compound, space group, case, method, remark, result
ordered Al0.75In0.25Sb, No. 215, "neutral In vacancy, 32-atom supercell, referenced to the pure elements", revPBE+D3, doubtful: it includes the strain energy of another functional's geometry, energy of formation 2.1 eV
PbCdTe2, R-3m, "(11-20) surface, 8.8 Å film", PBEsol, -, ionization potential (IP) 4.7 eV
CdPbSeTe, No. 160, -, PET-OMAD-S (machine-learned potential), -, E_form -0.4 eV atom⁻¹
ordered PdGe0.5Si0.5(100) surface, No. 31, t_film = 6.9 Å, PBEsol, -, specific surface energy 1.4 J/m²